PBE0-D3(BJ) run on gas-phase reaction W(CO)5(PMe3) → W(CO)4(PMe3) + CO finished: r(W-C), leaving ligand, reactant geometry = 2.035 Å, total Wiberg-Mayer bond order to the dissociating ligand = 0.86, k_rel (relaxed force constant) of the bond undergoing dissociation = 254 N/m, q_Bader(LG), reactant (LG = leaving group) = -0.32 e, electronic bond dissociation energy without fragment relaxation = 232 kJ/mol
PBE0-D3(BJ) run on gas-phase reaction W(CO)3 → W(CO)2 + CO finished: r(W-C), leaving ligand, reactant geometry = 1.894 Å, total Wiberg-Mayer bond order to the dissociating ligand = 1.44, k_rel (relaxed force constant) of the bond undergoing dissociation = 423 N/m, q_Bader(LG), reactant (LG = leaving group) = -0.40 e, electronic bond dissociation energy without fragment relaxation = 309 kJ/mol
PBE0-D3(BJ) run on the gas-phase reaction WMeF5 → WF5 + Me finished: r(W-C), leaving ligand, reactant geometry = 2.106 Å, total Wiberg-Mayer bond order to the dissociating ligand = 0.91, k_rel (relaxed force constant) of the bond undergoing dissociation = 235 N/m, q_Bader(LG), reactant (LG = leaving group) = -0.23 e, electronic bond dissociation energy without fragment relaxation = 302 kJ/mol